Simulation summary

crystal	system	functional	remark	thermochemical threshold energy at 0 K [eV]
gas-phase dissociative ionization e⁻ + CoCp(py) → CoCp + pyridine⁺ + 2 e⁻	py: pyridine	ωB97M-V//ωB97X-D3(BJ)	not checked against measurements	10.49
gas-phase dissociative ionization e⁻ + Sb(SiMe3)Cl2 → Sb(SiMe3)Cl⁺ (rearranged) + Cl + 2 e⁻	-	B2GP-PLYP-D3(BJ)//ωB97X-D3(BJ)	not checked against measurements	10.58
the gas-phase dissociative ionization e⁻ + SnCl2(SMe2) → SnCl2 + Me2S⁺ + 2 e⁻	-	CCSD(T)//ωB97X-D3(BJ)	not checked against measurements	9.48
SnCl₃⁺ + GeH₃ + 2e⁻ channel in electron ionization of gas-phase Sn(GeH₃)Cl₃	-	CCSD(T)//ωB97X-D3(BJ)	not checked against measurements	11.35
GaCl(NiPr₂)⁻ formation by electron attachment to gas-phase GaCl₂(NiPr₂) with loss of a neutral chlorine atom	-	PBE0-D3(BJ)//ωB97X-D3(BJ)	not checked against measurements	2.12
the gas-phase dissociative ionization e⁻ + TeH(hmds) → Te(hmds) + H⁺ + 2 e⁻	hmds: bis(trimethylsilyl)amido	B2GP-PLYP-D3(BJ)//ωB97X-D3(BJ)	not checked against measurements	16.04
gas-phase dissociative ionization e⁻ + W(CO)5(PMe3) → W(CO)4(PMe3) + CO⁺ + 2 e⁻	-	r²SCAN-D4//ωB97X-D3(BJ)	not checked against measurements	15.97
gas-phase dissociative electron attachment e⁻ + PdMe2(PMe3) → PdMe(PMe3)⁻ + CH3	-	PBE0-D3(BJ)//ωB97X-D3(BJ)	not checked against measurements	0.65
gas-phase dissociative electron attachment e⁻ + S(NEtMe)2 → S(NEtMe) + NEtMe⁻	-	B2GP-PLYP-D3(BJ)//ωB97X-D3(BJ)	not checked against measurements	1.38
gas-phase ion-pair formation e⁻ + Ti(OMe)4(SMe2) → Ti(OMe)3(SMe2)⁺ + OCH3⁻ + e⁻	-	B2GP-PLYP-D3(BJ)//ωB97X-D3(BJ)	not checked against measurements	7.28
gas-phase dissociative electron attachment e⁻ + Co(iPr-amd)2 → Co(iPr-amd) + iPr-amd⁻	iPr-amd: N,N'-diisopropylacetamidinato	PBE0-D3(BJ)//ωB97X-D3(BJ)	not checked against measurements	2.45
gas-phase electron-impact dissociative ionization Cr(CO)₄(PH₃) + e⁻ → CO⁺ + Cr(CO)₃(PH₃) + 2e⁻	-	B2GP-PLYP-D3(BJ)//ωB97X-D3(BJ)	not checked against measurements	15.92